Computed values

GFN1-xTB (tight binding) predicts that TiSi₃C₄ (P-4m2, #115) has an elastic constant C13 of 133.3 GPa, an elastic constant C33 of 259.1 GPa, an elastic constant C44 of 83.73 GPa, a Poisson's ratio (Hill average) of 0.299, a longitudinal speed of sound in a polycrystal of 9.512 km/s and a transverse speed of sound in a polycrystal of 5.090 km/s. PBEsol predicts that KLuPo2 (P63/mmc) has an elastic constant C13 of 16.02 GPa, an elastic constant C33 of 45.70 GPa, an elastic constant C44 of 16.59 GPa, a Poisson's ratio (Hill average) of 0.251, a longitudinal speed of sound in a polycrystal of 2.588 km/s and a transverse speed of sound in a polycrystal of 1.492 km/s. PBEsol gives SnYLa₂ (P4/mmm, #123) an elastic constant C13 of 39.38 GPa, an elastic constant C33 of 87.30 GPa, an elastic constant C44 of 43.44 GPa, a Drude plasma energy (mean over directions) of 3.686 eV, a Drude plasma energy (in the basal plane) of 3.680 eV and a Drude plasma energy (along c) of 3.699 eV. HSE06 predicts that GaAg₂Ca (R-3m, #166) has an elastic constant C13 of 23.74 GPa, an elastic constant C33 of 34.67 GPa, an elastic constant C44 of 17.83 GPa, a Poisson's ratio (Hill average) of 0.267, a longitudinal speed of sound in a polycrystal of 3.431 km/s and a transverse speed of sound in a polycrystal of 1.935 km/s. PBEsol gives Ga₄P₂AsSb (P-4m2, #115) an elastic constant C13 of 50.21 GPa, an elastic constant C33 of 111.8 GPa, an elastic constant C44 of 52.61 GPa, a Poisson's ratio (Hill average) of 0.247, a Vickers hardness (empirical estimate) of 6.503 GPa and a longitudinal speed of sound in a polycrystal of 5.103 km/s. HISS gives AuYP (P-6m2, #187) an elastic constant C13 of 65.19 GPa, an elastic constant C33 of 146.4 GPa, an elastic constant C44 of 60.35 GPa, a Poisson's ratio (Hill average) of 0.306, a longitudinal speed of sound in a polycrystal of 4.554 km/s and a transverse speed of sound in a polycrystal of 2.406 km/s. HSE06 gives Ga₂CuTi (P4/mmm, #123) an elastic constant C13 of 82.71 GPa, an elastic constant C33 of 213.0 GPa, an elastic constant C44 of 82.16 GPa, a Poisson's ratio (Hill average) of 0.253, a longitudinal speed of sound in a polycrystal of 5.574 km/s and a transverse speed of sound in a polycrystal of 3.206 km/s. PBEsol gives IrMoGeSi (P4mm, #99) an elastic constant C13 of 175.1 GPa, an elastic constant C33 of 364.9 GPa, an elastic constant C44 of 49.96 GPa, a Drude plasma energy (mean over directions) of 6.250 eV, a Drude plasma energy (in the basal plane) of 6.497 eV and a Drude plasma energy (along c) of 5.724 eV. HSE06 predicts that PdWTi₂ (P4/mmm, #123) has an elastic constant C13 of 121.3 GPa, an elastic constant C33 of 291.4 GPa, an elastic constant C44 of 54.07 GPa, a Poisson's ratio (Hill average) of 0.356, a longitudinal speed of sound in a polycrystal of 5.087 km/s and a transverse speed of sound in a polycrystal of 2.408 km/s. r²SCAN predicts that Ag₂MgSiS₄ (I-42m, #121) has an elastic constant C13 of 54.93 GPa, an elastic constant C33 of 83.00 GPa, an elastic constant C44 of 21.59 GPa, a Poisson's ratio (Hill average) of 0.371, a longitudinal speed of sound in a polycrystal of 4.819 km/s and a transverse speed of sound in a polycrystal of 2.179 km/s. rVV10 predicts that HfVSe3Te (P3m1) has an elastic constant C13 of 20.96 GPa, an elastic constant C33 of 46.76 GPa, an elastic constant C44 of 14.49 GPa, a largest spin moment on one atom of 1.383 μB and a Poisson's ratio (Hill average) of 0.306. r2SCAN+D3(BJ) predicts that ZnCuLa₂ (R3m, #160) has an elastic constant C13 of 12.00 GPa, an elastic constant C33 of 27.92 GPa, an elastic constant C44 of 21.03 GPa, a Poisson's ratio (Hill average) of 0.173, a longitudinal speed of sound in a polycrystal of 2.958 km/s and a transverse speed of sound in a polycrystal of 1.861 km/s.